Computed values

r²SCAN+rVV10 run on Pd(111) on Ta2O5(110) (remark: this method failed a lab check: a work of adhesion's change between two substrates) finished: work of separation = 1.23 J/m², work of adhesion (at most twice the metal's surface energy) = 1.23 J/m², contact angle = 110 degrees
r²SCAN+rVV10 run on Fm-3m Ag(100) on P4/nmm LaOBr(001), fit 2 finished: shortest distance across = 2.96 Å, interface dipole = 0.572 eV
r²SCAN+rVV10 with HSE06 band edges run on InP(110) (F-43m)/BaO2(110) (I4/mmm) heterointerface, fit 2 finished: valence offset (film less substrate) = 1.45 eV, conduction offset (film less substrate) = -1.03 eV
r²SCAN+rVV10 with HSE06 band edges run on ML α-In2Se3 (octahedral In down) contacted by Ir(110) (remark: the sheet didn't stay whole; this method failed a lab check: a barrier's change between two contacts, against spectra) finished: electron barrier = -0.0662 eV, hole barrier = 1.60 eV
r²SCAN+rVV10 with HSE06 band edges run on Fm-3m KBr(110) on F-43m ThNiSn(110), fit 3 finished: valence offset (film less substrate) = -4.59 eV, conduction offset (film less substrate) = 0.689 eV
r²SCAN+rVV10 run on KAgO(101) (I4/mmm) covered by Pt2Ge(11-21) (P-62m) finished: shortest distance across = 1.76 Å, interface dipole = 2.84 eV
r²SCAN+rVV10 with HSE06 band edges run on CaGa2As2(10-14) (R-3m)/C(100) (Fd-3m) heterointerface finished: valence offset (film less substrate) = 1.42 eV, conduction offset (film less substrate) = -3.48 eV
r²SCAN+D4 run on cubic germanium(II) telluride in Fm-3m finished: formation energy = 0.0 eV per atom; vs measured: GeTe (R3m): formation enthalpy -33.4 kJ/mol (298 K)
r²SCAN+rVV10 run on Fm-3m NbC(100) on Im-3m Mo(100) finished: work of separation = 5.59 J/m², shortest distance across = 2.08 Å, contact potential = -0.164 eV
r²SCAN+rVV10 run on MgO(100) (Fm-3m) covered by InAs(110) (F-43m) finished: work of separation = 0.311 J/m², shortest distance across = 2.99 Å, interface dipole = 0.242 eV
r²SCAN+rVV10 run on CoAl(110) on TiC(001) finished: work of separation = 2.79 J/m², work of adhesion (at most twice the metal's surface energy) = 2.79 J/m², contact angle = 87.4 degrees, spacing = 1.58 Å
DFT-r2SCAN run on CoAl/ZnSe(110) finished: interface energy = 1.30 J/m²
r²SCAN+rVV10 with HSE06 band edges run on AlGaN2(110) (Pmc21) [wurtzite (10-10)]/Ba2Bi2O5(100) (P21/c) heterointerface finished: valence offset (film less substrate) = 0.147 eV, conduction offset (film less substrate) = 1.81 eV
r²SCAN+rVV10 run on SrF2(110) (Fm-3m) covered by LiRhO2(10-14) (R-3m) finished: work of separation = 0.961 J/m², shortest distance across = 2.08 Å, interface dipole = 1.28 eV
r²SCAN+rVV10 run on P21/m MoTe2(001) on P-3m1 Ge2As2Te5(0001) finished: shortest distance across = 3.79 Å, interface dipole = 0.165 eV
r²SCAN+rVV10 with HSE06 band edges run on NaCl(100) (Fm-3m)/Ge(100) (Fd-3m) heterointerface finished: valence offset (film less substrate) = -4.45 eV, conduction offset (film less substrate) = 1.57 eV
HSE06 with r²SCAN's spin-orbit shift run on PtTe2/MoTeSe heterobilayer finished: calculated lower sheet's gap = 1.59 eV, calculated upper sheet's gap = 0.646 eV
r²SCAN+rVV10 with HSE06 band edges run on Cu2CdSiSe4(110) (Pmn21)/Ag3PS4(110) (Pmn21) heterointerface finished: valence offset (film less substrate) = 0.740 eV, conduction offset (film less substrate) = 0.0176 eV
r²SCAN+rVV10 with HSE06 band edges run on P2/c InNbO4(110) on Fm-3m NaBr(110) finished: valence offset (film less substrate) = -0.960 eV, conduction offset (film less substrate) = -1.43 eV
r²SCAN+rVV10 run on orthorhombic Zn2PN3 in Cmc21, (010) surface finished: surface energy = 1.8 J/m²
r²SCAN+rVV10 run on CuInS2(110) (I-42d) covered by KPrO2(10-14) (R-3m) finished: work of separation = 0.702 J/m², shortest distance across = 2.05 Å, interface dipole = -1.68 eV
r²SCAN+rVV10 run on SrMg2Bi2(0001) (P-3m1) covered by InSe(0001) (P63/mmc) finished: work of separation = 0.339 J/m², shortest distance across = 2.99 Å, interface dipole = 0.473 eV
r²SCAN+rVV10 with HSE06 band edges run on P63/mmc MoTe2(0001) on Pnma Ca2GeO4(101) finished: valence offset (film less substrate) = 0.986 eV, conduction offset (film less substrate) = -3.26 eV
r²SCAN+rVV10 run on AlInN2(010) (Pmc21) [wurtzite (10-10)] covered by Ba3P2O8(0001) (R-3m) finished: work of separation = 0.683 J/m², shortest distance across = 2.35 Å, interface dipole = -2.20 eV
r²SCAN+rVV10 with HSE06 band edges run on SrCaGe(100) (Pnma)/KPrTe2(10-14) (R-3m) heterointerface (remark: 4f levels left out) finished: valence offset (film less substrate) = 1.31 eV, conduction offset (film less substrate) = 0.564 eV
r²SCAN+rVV10 run on P4/mmm MnAl(201) on P63/mmc MgMoN2(0001), fit 3 (remark: this method failed a lab check: work of separation) finished: work of separation = 2.43 J/m²
r²SCAN+rVV10 run on Co2FeAl(100) (Fm-3m) covered by Ni3S2(10-11) (R32) finished: work of separation = 3.13 J/m², shortest distance across = 2.14 Å, contact potential = 0.492 eV
r²SCAN+rVV10 run on Sr2Ta2O7(010) (Cmcm) covered by Pb2ZrTiO6(110) (I4mm) [perovskite (100)], fit 2 finished: work of separation = 1.26 J/m², shortest distance across = 2.11 Å, interface dipole = 0.129 eV
r²SCAN+rVV10 with HSE06 band edges run on TiSi2(111) (Fddd)/GaAs(110) (F-43m) Schottky contact (remark: this method failed a lab check: a barrier's change between two metals on one substrate) finished: electron barrier = 0.586 eV, hole barrier = 0.719 eV; vs measured: TiSi2 on GaAs: Schottky barrier for electrons 0.76 eV (after RTA, ideality factor 1.09)
r²SCAN+rVV10 run on Pm-3m BaSnO3(100) on F-43m Li2AgSb(100) finished: work of separation = 2.09 J/m², shortest distance across = 1.93 Å, interface dipole = 0.462 eV
r²SCAN+rVV10 run on Si(100) (Fd-3m) covered by NdSF(001) (P4/nmm), fit 2 finished: shortest distance across = 2.28 Å, interface dipole = -0.00107 eV
r²SCAN+rVV10 with HSE06 band edges run on Li3P(0001) (P63/mmc)/PtS(100) (P42/mmc) heterointerface finished: valence offset (film less substrate) = 0.277 eV, conduction offset (film less substrate) = -0.00500 eV